Ga2MoO6 (P42/mnm) / r²SCAN+rVV10 / bulk modulus 226 GPa
InAlBi₂ (I4̄2d) / DFT (r2SCAN) / bulk modulus 40 GPa
SrMg₃Si₄O₁₂ (C2) / DFT (r2SCAN) / bulk modulus 110 GPa
B1 BaTe / r²SCAN+rVV10 / bulk modulus 32 GPa [experimental value: bulk modulus = 30.5 GPa (NaCl type, mean cation polyhedral modulus, equals crystal's by symmetry)]
MnSc₂O₄ (Fd3̄m) / r²SCAN+U / bulk modulus 157 GPa
filled skutterudite LaFe₄As₁₂ / DFT (r2SCAN) / bulk modulus 123 GPa
BiMg2O4 (Fd-3m) / DFT (r2SCAN) / bulk modulus 134 GPa
Ti₂NbSi (P4₂/n) / DFT-PBEsol / bulk modulus 155 GPa
MgZnNiMnTi₄O₁₂ (P1) / r²SCAN+U / bulk modulus 186 GPa
Fe₃B₂ (P4/mbm), spin-unpolarized / DFT (r2SCAN) / bulk modulus 331 GPa
InGaSeS2 (R3m) / r²SCAN+rVV10 / bulk modulus 39 GPa
Ga₈BiAs₇ (F4̄3m) / DFT (r2SCAN) / bulk modulus 67 GPa
NaLaO₂ (I4₁/amd) / DFT (r2SCAN) / bulk modulus 87 GPa
MgZr₂O₅ (C2/c) / DFT (r2SCAN) / bulk modulus 157 GPa
Gd₅Pb₃ (P6₃/mcm) / DFT (r2SCAN) / bulk modulus 57 GPa
Sr₂H₂ICl (P4mm) / DFT (r2SCAN) / bulk modulus 30 GPa